Computed values

- RbUF4 (space group Pnma, orthorhombic), species: U: r²SCAN energy to give off solid U 3.09 eV per U atom, mass that the first step gives off as U 17.9 %